{"formula": "Ga₅NiSc", "sg": "P4/mmm", "case": "(113) face, without spin polarization", "xc": "r²SCAN", "specific surface energy [J/m^2]": 1.06}
{"formula": "B₉C₂N₉", "sg": "Pm", "case": "(001) face", "xc": "r²SCAN", "specific surface energy [J/m^2]": 0.06}
{"formula": "Rh₃Tm₂Ge", "sg": "R3̄m", "case": "(011̄2) face, a different cut", "xc": "r²SCAN", "specific surface energy [J/m^2]": 1.67}
{"formula": "Zr₂MgN₃", "sg": "I4/mmm", "case": "(001) face", "xc": "r²SCAN", "specific surface energy [J/m^2]": 1.15}